Computed values

Crystal & Case & Functional & Remark & Result \\
\hline
dissociative (e,2e) ionization of gas-phase Al(OAc) to Al⁺ and neutral OAc & - & B2GP-PLYP-D3(BJ)//ωB97X-D3(BJ) & not checked against measurements & Eth (thermochemical, 0 K) 11.19 eV \\
antipolar orthorhombic (Pbca) Hf₀.₅Zr₀.₅O₂ doped with 6.25 cat.% Gd, charge-compensated by oxygen vacancies on 1.56% of the O sites & clamped to the polar phase's (001) plane at +3% biaxial strain, in its own lowest orientation, one quasi-random Hf15Zr15Gd2O63 cell & DFT (r2SCAN) & not checked against measurements & pseudocubic short-axis length 4.931 angstrom; bpc (apc ≤ bpc ≤ cpc) 5.222 angstrom; largest of the three pseudocubic cell lengths 5.443 angstrom \\
KNbO₃ (perovskite) & (001) film at +2% biaxial strain, space group Amm2, pseudocubic axes a ≤ b & PBEsol on r2SCAN+rVV10 geometries & not checked against measurements & avg. O Born effective charge (BEC, aa component) -2.70 e; bb component of the Born effective charge tensor averaged over O sites -2.70 e; mean O Born charge Z* parallel to the c axis -3.27 e \\
the aqueous oxidation of the Si-Si bond of SiH2(OH)-SiH3 (a cluster model of silicon) by H2O2 & 3 further explicit waters, etchant at 1 mol/L, multistep oxidation & PBE0-D3(BJ)/SMD//B3LYP-D4 & this method missed its lab check & Gibbs energy of activation at 25 °C taken as the largest increase from the reactants or any preceding minimum 74.0 kJ mol⁻¹; log10 of the Eyring rate constant per bond (s⁻¹) at 25 °C and 1 M etchant -0.2 \\
reaction MoCp2* → Mo(Cp)* + (Cp)* on Mo(110) & - & harmonic transition-state theory on r2SCAN+rVV10//rev-vdW-DF2 & the same calculation in rev-vdW-DF2 missed its lab check on barriers & log10 of the rate constant of the forward reaction in s⁻¹ at 200 °C 7.5; log10 of the rate constant of the forward reaction in s⁻¹ at 300 °C 8.6; log10 of the rate constant of the forward reaction in s⁻¹ at 400 °C 9.3; 300 °C reverse rate constant per site at unit coverages, log10(k/s⁻¹) 7.7 \\
gas-phase dissociation GeCl3(dmae) → GeCl2(dmae) + Cl & dmae: 2-dimethylaminoethoxo & ωB97M-V//ωB97X-D3(BJ) & not checked against measurements & BDE(0 K) 3.58 eV \\
CH₃OH on the Al/Rh-terminated (110) surface of RhAl & - & optB88-vdW//rev-vdW-DF2 & the same calculation in rev-vdW-DF2 missed its lab check & chemisorption or physisorption energy (negative if bound) -0.75 eV; E_f [CH₄(g)/H₂O(g)/H₂(g) reference] 0.40 eV \\
breaking of the Si-N bond by OH⁻(aq) in SiN_x modeled as the cluster Si(NH₂)F₂-NH₂ & 3 further explicit waters, etchant at 1 mol/L, associative path & B3LYP-D4/C-PCM & this method missed its lab check; ωB97M-V's Si-N barriers are far below those from measured etch rates & free energy rise between the two structures that determine the ωB97M-V barrier (25 °C) 42.8 kJ mol⁻¹ \\